Computed values

Task: estimate the r2SCAN+rVV10 result for BaSrMnO<sub>3</sub>(OH) (P2<sub>1</sub>).
Answer: magnetization M 0.00 μB per atom

Task: estimate the PBEsol result for LiAcZrO<sub>4</sub> (P4/nmm).
Answer: magnetization M 0.00 μB per atom